DFT results

At the HSE06 hybrid DFT level, Ag3 Br3 Cl2 (space group Cm, #8) shows a computed Eg^dir of 0.25 eV, a computed band gap including spin-orbit coupling of 0.16 eV and a computed SOC-corrected minimum direct gap of 0.23 eV.
At the HSE06 hybrid DFT level, Al2 Bi1 Te4 (space group P4/nnc, #126) shows a computed Eg^dir of 2.31 eV, a computed band gap including spin-orbit coupling of 1.32 eV and a computed SOC-corrected minimum direct gap of 1.48 eV.
At the r2SCAN meta-GGA level, H5 Pt1 Rb3 (space group P4/mbm, #127) shows a computed Eg^dir of 3.50 eV and a computed band gap including spin-orbit coupling of 3.01 eV.
According to HSE06 hybrid DFT, Na5ReN4 (space group Pmmn) has a computed Eg^dir of 3.14 eV, a computed band gap including spin-orbit coupling of 3.14 eV and a computed SOC-corrected minimum direct gap of 3.14 eV.
At the HSE06 hybrid DFT level, Sr2NiV11O22 (space group Pm) shows a computed Eg^dir of 1.49 eV.
At the r2SCAN+rVV10 level, Fr1 I4 K3 (space group P2/c, #13) shows a computed Eg^dir of 4.33 eV, a computed band gap including spin-orbit coupling of 4.01 eV and a computed SOC-corrected minimum direct gap of 4.01 eV.
According to HSE06 hybrid DFT, Cr3 Ge1 Na3 O8 (space group R-3m, #166) has a computed Eg^dir of 4.91 eV.
According to HSE06 hybrid DFT, Au1 Ga1 Mg2 Se4 (space group I-42m, #121) has a computed Eg^dir of 1.91 eV, a computed band gap including spin-orbit coupling of 1.83 eV and a computed SOC-corrected minimum direct gap of 1.83 eV.
At the HSE06 hybrid DFT level, Ca2 O7 Ta2 (space group Cmcm, #63) shows a computed Eg^dir of 4.43 eV, a computed band gap including spin-orbit coupling of 4.41 eV and a computed SOC-corrected minimum direct gap of 4.41 eV.
According to HSE06 hybrid DFT, Cr1 O4 Zr1 (space group P1, #1) has a computed Eg^dir of 2.47 eV.
At the r2SCAN meta-GGA level, Ca2EuTaO6 (space group Pc) shows a computed Eg^dir of 0.66 eV and a computed band gap including spin-orbit coupling of 0.57 eV.
According to HSE06 hybrid DFT, NaLi3GeO4 (space group I41/a) has a computed Eg^dir of 5.66 eV and a computed band gap including spin-orbit coupling of 5.64 eV.
At the HSE06 hybrid DFT level, Br3 In2 Tl1 (space group P21/m, #11) shows a computed Eg^dir of 2.25 eV, a computed band gap including spin-orbit coupling of 2.00 eV and a computed SOC-corrected minimum direct gap of 2.15 eV.
At the r2SCAN+rVV10 level, (H3O)Cl·5H2O (space group Pbcm, #57) shows a computed Eg^dir of 5.81 eV.